First-principles data

| crystal | symmetry | case | theory | remark | density of states within about 0.4 eV of the Fermi level [states/eV per atom] |
|---|---|---|---|---|---|
| MgZr2As2 | P4/mbm | W substituting for Zr, 1 in 12 | HSE12 | - | 0.307 |
| L12 Au3Cu | - | germanium substitutional on copper (Ge_Cu), 1/8 substitution | r²SCAN+SOC | - | 0.319 |
| Sc10Sb3Te3 | P-62m | chlorine substitutional on tellurium (Cl_Te), 1/6 substitution | r²SCAN+SOC | - | 0.804 |
| Y2AuP2O | C2/m | S substituting for O, 1 in 6 | HSE06 | doubtful: the average over energy may be far from the value at the Fermi level itself, and can even change the other way | 0.035 |